Compound  Symmetry  System  Theory  Remark  ¹⁷O principal hyperfine coupling constant (smallest in magnitude) [MHz]  ¹⁷O principal hyperfine coupling constant (middle by magnitude) [MHz]  ¹⁷O principal hyperfine coupling constant (largest in magnitude) [MHz]  Core contribution to the ¹⁷O Fermi contact term [MHz]
tetragonal HfSiO<sub>4</sub> (hafnium silicate)  I4<sub>1</sub>/amd  copper substitutional on hafnium, charge +1, spin 2, about C1 symmetry, nucleus: O with 1 Si at 1.64 Å, 1 Cu at 1.93 Å and 1 Hf at 2.16 Å, 1.93 Å from the atom with the most spin  HSE06  a lower, rearranged state exists  -0.04  -0.31  -42.0  11.3